According to DFT-r2SCAN, Ba$_3$Bi$_4$O$_{12}$Pb (P1) has a net spin moment of 0.00 μ_B/atom.

At the r²SCAN+rVV10 level, FFeN$_{70}$W$_4$ (P1) shows a net spin moment of 0.00 μ_B/atom.